Simulation summary

MoNi2Al (P4/mmm, No. 123) by DFT-r2SCAN → unit cell dimension a 2.675 Å, cell parameter along the c axis 6.858 Å, theoretical density 8.135 g/cm^3, average nearest-neighbor distance 2.505 Å, distance from nickel to the closest atom in its first coordination shell 2.456 Å, maximum first-shell bond length around nickel 2.675 Å